Calculated properties

r2SCAN run on orthorhombic HfCuAu2 (space group Pmmn, #59) finished: unscreened plasma energy of the conduction electrons = 5.05 eV, minimum principal-axis bare plasma energy ħω_p,min = 4.33 eV, lowest plasmon excitation energy = 12.20 eV, Q_LSP (−ε′/ε″) at 633 nm = 0.02, αs (opaque sample) = 41 %, daylight transmittance of a 10 nm film = 29 %
r2SCAN run on monoclinic Sc2Zr3TaN6 (space group C2/m, #12) finished: unscreened plasma energy of the conduction electrons = 5.77 eV, minimum principal-axis bare plasma energy ħω_p,min = 4.93 eV, lowest plasmon excitation energy = 2.97 eV, width of the transparency window above the plasmon = 0.27 eV, Q_LSP (−ε′/ε″) at 633 nm = 5.1, αs (opaque sample) = 18 %
r2SCAN run on tetragonal YAgSn2 (space group P4/mmm, #123) finished: unscreened plasma energy of the conduction electrons = 5.76 eV, minimum principal-axis bare plasma energy ħω_p,min = 5.58 eV, lowest plasmon excitation energy = 13.14 eV, Q_LSP (−ε′/ε″) at 633 nm = 0.65, αs (opaque sample) = 31 %, daylight transmittance of a 10 nm film = 25 %
r2SCAN run on tetragonal TaIrAl2 (space group P4/mmm, #123) finished: unscreened plasma energy of the conduction electrons = 4.91 eV, minimum principal-axis bare plasma energy ħω_p,min = 4.84 eV, lowest plasmon excitation energy = 20.43 eV, αs (opaque sample) = 43 %, daylight transmittance of a 10 nm film = 21 %, hyperbolic window width = 0.00 eV
r2SCAN run on orthorhombic Mg3Zr2In3 (space group Pmmm, #47) finished: unscreened plasma energy of the conduction electrons = 4.26 eV, minimum principal-axis bare plasma energy ħω_p,min = 4.10 eV, lowest plasmon excitation energy = 13.16 eV, αs (opaque sample) = 48 %, daylight transmittance of a 10 nm film = 23 %, hyperbolic window width = 0.00 eV
r2SCAN run on La2ZrIrP2O2 (space group P-4m2) finished: unscreened plasma energy of the conduction electrons = 2.61 eV, minimum principal-axis bare plasma energy ħω_p,min = 0.37 eV, lowest plasmon excitation energy = 1.45 eV, width of the transparency window above the plasmon = 0.00 eV, αs (opaque sample) = 67 %, daylight transmittance of a 10 nm film = 63 %
r2SCAN run on TiCu2P2 (space group P-3m1) finished: unscreened plasma energy of the conduction electrons = 2.48 eV, minimum principal-axis bare plasma energy ħω_p,min = 2.18 eV, lowest plasmon excitation energy = 19.46 eV, αs (opaque sample) = 47 %, daylight transmittance of a 10 nm film = 20 %, hyperbolic window width = 0.00 eV
r2SCAN run on PtAuSb4 (space group P21/c) finished: unscreened plasma energy of the conduction electrons = 4.05 eV, minimum principal-axis bare plasma energy ħω_p,min = 3.95 eV, lowest plasmon excitation energy = 16.01 eV, αs (opaque sample) = 42 %, daylight transmittance of a 10 nm film = 13 %, hyperbolic window width = 0.00 eV